DFT results

Within HSE06, of the electrons alone, at long wavelengths, monoclinic KSmPdO3 (space group C2/m) is found to have a birefringence of 0.310 and a refractive index of 2.071.
Within Meep, on r²SCAN, cubic Pa2Os6B (space group Fm-3m) is found to have a wire-grid extinction ratio at 193 nm of 21.0 dB and a wire-grid transmittance at 193 nm of 37 %.
rhombohedral Ag3PbF6 (01-15) (space group R-3) was studied in r²SCAN (remark: perhaps lowered by a distortion), where its surface energy equals 0.28 J/m².
Within r²SCAN, orthorhombic K2SiAs2 (110) (space group Ibam) is found to have a surface energy of 0.25 J/m².
Within r²SCAN, rhombohedral Sc2O3 (space group R-3c) is found to have a formation energy of -3.82 eV per atom. Experimentally, Sc2O3 (cubic, Ia-3) has a formation enthalpy of -1909 kJ/mol, or -3.957 eV/atom.
orthorhombic Ce2Ir3Al9 (space group Cmcm) was studied in r²SCAN, where its bulk modulus equals 127 GPa.
LuCd4O(BO3)3 (space group Cm) was studied in r²SCAN, where its bulk modulus equals 131 GPa.
monoclinic ordered Ta0.5Nb0.5C (space group C2/m) was studied in r²SCAN, where its volume equals 11.2 Å³ per atom.
Within HSE06, Pb3SnTe4 (space group Cmmm) (remark: without spin-orbit coupling) is found to have a theoretical band gap of 0.69 eV.
Within HSE06, CoNbO4 (space group I41md) is found to have a theoretical band gap of 3.31 eV.
Within r²SCAN, at 300 K with vibrations, orthorhombic HfTiN (space group Cmmm) is found to have a volume at 300 K with vibrations by r2SCAN of 13.92 Å³ per atom.
Within r²SCAN+rVV10, rhombohedral Sc2InS (space group R-3m) is found to have a magnetic moment of 0.00 μB per atom.